Formula  Symmetry  Case  Theory  Remark  Result  experimental value
VIr2Rh  P4/mmm  -  r²SCAN  -  average volume per atom 13.7 Å³/atom  -
CdHg4Se4Te  No. 44  -  MACE-MPA-0 (machine-learned potential)  without LO-TO splitting  highest-frequency Γ mode without LO–TO splitting 163 cm⁻¹  -
AlN2Sc  No. 26  -  PET-MAD-S 1.6 (machine-learned potential)  doubtful: it relaxed to a cell whose proportions differ from the given one's by over 8%  average volume per atom 12.2 Å³/atom  -
Ga2Te4Zn  No. 166  -  r2SCAN+D3(BJ)  -  computed min. direct gap 0.539 eV  Ga2Te4Zn (defect chalcopyrite, I-4): band gap = 1.35 eV (298 K, structure assignment uncertain)
GaH6Rb3  No. 225  -  GGA-PBEsol  -  Poisson's ratio (Voigt–Reuss–Hill average) 0.369; longitudinal sound velocity v_l (polycrystalline) 3.047 km/s; aggregate shear-wave velocity V_S 1.387 km/s; Debye temperature (elastic) 182.0 K  -
Al7Ni  No. 225  on the lattice of TiAl7  WC  -  computed band gap 0.00 eV  -
InPdPtSc  No. 216  -  GGA-PBEsol  -  ΔH_f -0.92 eV/atom  -
Mg2AlNbO6  Fm-3m  -  GGA-PBEsol  -  softest optical mode frequency at q = 0 (negative if unstable) -308.8 cm⁻¹; one-third of the trace of the high-frequency dielectric tensor 4.753; static refractive index n(0) averaged over directions 2.180; birefringence (n_e − n_o) 0.000  -
CCaNZn  No. 129  -  SCAN  -  computed band gap 0.00 eV  -
SrPb4Se5  Immm  -  PET-MAD-S 1.6 (machine-learned potential)  -  softest optical mode frequency at q = 0 (negative if unstable) 34.60 cm⁻¹  -
Au2AsPSe8  C2  -  r2SCAN+D3(BJ)  doubtful  harmonic average of the effective mass of holes over crystal directions 1.243 mₑ  -
V3Mo3Sb2  R32  -  HSE  -  average volume per atom 15.3 Å³/atom  -